α-cristobalite SiO2(101) with 4.9 single silanols per nm², band of the antisymmetric Si-O stretch of O bonded to two Si (one mode per cell) at the reacting site after the step O-H* + Si(nPr)(OMe)3 → O-Si(OMe)3* + C3H8, 1.6 nm² cell by r²SCAN+rVV10 (remark: not checked against measurements; the product may have lower forms) → per-cell infrared absorption intensity for light polarized normal to the surface 240 km/mol
otherwise H-saturated Si(110) surface, band of the bend of SiH bonded to Ge and two Si (2 modes per cell) at the reacting site after the step Si2H6(g) → Si2H5* + H* (at two bonded surface atoms (bare Ge and bare Ge)), in-plane cell area of 1.3 nm² by rev-vdW-DF2 (remark: not checked against measurements; the product may have lower forms) → per-cell infrared absorption intensity for light polarized normal to the surface 1.8 km/mol